| Compound | Symmetry | Functional | Result |
|---|---|---|---|
| UBN | Cmcm, no. 63 | r2SCAN meta-GGA | Fermi-level density of states 0.28 per eV per atom |
| Ir7La3Ge2 | R-3m, no. 166 | r2SCAN meta-GGA | ρ × λ (worst axis) 22.4 ×10⁻¹⁶ Ω m² |
| ScNa2RbBr6 | R3, no. 146 | r2SCAN+rVV10 | NN Sc–Br separation 2.66 angstrom; NN Na–Br separation 2.86 angstrom; NN Rb–Br separation 3.26 angstrom |
| Ga2ZnMgBa | I-4m2, no. 119 | r2SCAN meta-GGA | G-modulus 33.4 GPa; elastic modulus (E) 80.8 GPa; lateral contraction ratio ν 0.21; D_calc 5.14 g/cm3; hydrostatic bulk modulus 46.6 GPa; universal anisotropy index A^U 0.20 |
| C5H3CuN5O2 | C2/c, no. 15 | r2SCAN+rVV10 shifted to the HSE06 gap | long-wavelength refractive index 1.83; high-frequency dielectric constant 3.36; 589 nm refractive index 1.89; long-wavelength birefringence 0.402; optical anisotropy Δn (589 nm) 0.467; Abbe number (νd) 15 |
| K3LiSe2O8 | P-3m1, no. 164 | r2SCAN with spin–orbit coupling | r2SCAN Eg w/ SOC 4.71 eV |
| SrPb2OsO6 | P21/c | r2SCAN meta-GGA | occupation n_2p per O atom 4.9; O 2p-band center vs. EF (occupied states) -3.79 eV |
| ScCe2Na3S6 | C2/m, no. 12 | r2SCAN meta-GGA | mean Na Bader volume 9.6 Å^3; mean Ce Bader volume 20.1 Å^3; mean Sc Bader volume 10.6 Å^3; mean S Bader volume 33.5 Å^3 |